Computed values

BiSbS3 in #160, +3% [1-100] uniaxial strain; vdW-DF-cx; energy difference ΔE with respect to the unstrained lattice 4.882 meV atom⁻¹; σ_uniaxial (tensile > 0) 2.119 GPa